{"formula": "Pt6La4O19", "sg": "I23", "xc": "r2SCAN", "D(E_F) with spin-orbit interaction [per eV per atom]": 0.38, "spin-orbit-corrected cohesive energy E_coh [eV atom⁻¹]": 5.26}
{"formula": "BaBi2Al2O7", "sg": "R32", "xc": "r2SCAN", "elastic stiffness C11 [GPa]": 105, "elastic stiffness C12 [GPa]": 58.2, "elastic stiffness C13 [GPa]": 29.0, "elastic stiffness C33 [GPa]": 82.6, "elastic stiffness C44 [GPa]": 14.9, "elastic stiffness C14 [GPa]": 3.5}
{"formula": "Y3IrAl3SnSi", "sg": "P-6", "xc": "r2SCAN", "avg. Im ε_inter for λ from 800 to 2500 nm": 12}
{"formula": "PaBi2LiO6", "sg": "P21/c", "xc": "r2SCAN", "Bi quadrupolar coupling magnitude [MHz]": 477, "Bi NQR frequency ν_NQR (highest line) [MHz]": 77.6, "electric field gradient V_zz at Pa [×10²¹ V/m²]": 41.9, "asymmetry parameter η of the Pa EFG tensor": 0.63}